Calculated properties

HSE06 hybrid DFT run on CrB-type ZrAl (Cmcm) finished: density of states within about 0.4 eV of the Fermi level = 0.531 states/eV per atom
rVV10 run on ordered HfSSe0.6Te0.4 (Cm, #8), Te_Se[0] center (site 3 of 3), supercell of 30 atoms finished: density of states within about 0.4 eV of the Fermi level = 0.169 states/eV per atom
DFT (PBEsol) run on Zr2B (R3m), neutral Zr vacancy (site 1 of 4), 24-atom cell finished: density of states within about 0.4 eV of the Fermi level = 0.797 states/eV per atom
DFT (PBEsol) run on MnCu2Ni (P4/mmm, #123) finished: density of states within about 0.4 eV of the Fermi level = 0.530 states/eV per atom, spin polarisation near the Fermi level = -46.09 %, largest spin moment on one atom = 3.570 μB
DFT (PBEsol) run on FePd2Ni (P2/m, #10) finished: density of states within about 0.4 eV of the Fermi level = 1.022 states/eV per atom, spin polarisation near the Fermi level = -60.92 %, largest spin moment on one atom = 3.007 μB
SCAN+rVV10 run on MoAl2 (Cmcm, #63), Al_Mo[0] center, supercell of 36 atoms finished: density of states within about 0.4 eV of the Fermi level = 0.209 states/eV per atom
r2SCAN meta-GGA run on NbNi4Ag (F-43m, #216) finished: density of states within about 0.4 eV of the Fermi level = 0.720 states/eV per atom
DFT (PBEsol) run on La3Zn2 (I4/mmm, #139) finished: density of states within about 0.4 eV of the Fermi level = 1.011 states/eV per atom
r2SCAN meta-GGA run on MoAlN2 (P3m1, #156), C_N center (next to 3 Al and 1 Mo), 5.56% C-doped (remark: doubtful: the cells may differ in a second way, such as a distortion that only some of them made, so their differences needn't come from the stated change) finished: density of states within about 0.4 eV of the Fermi level = 0.293 states/eV per atom
r2SCAN+rVV10 run on rocksalt scandium monosulfide finished: density of states within about 0.4 eV of the Fermi level = 0.535 states/eV per atom
r2SCAN-L run on Ti4AuGaC2 (P-6m2), Ge substituting for Ga, 1 in 4 finished: density of states within about 0.4 eV of the Fermi level = 0.566 states/eV per atom
N12 run on Sc3RhGaAl2Sn2 (Amm2, #38) finished: density of states within about 0.4 eV of the Fermi level = 0.402 states/eV per atom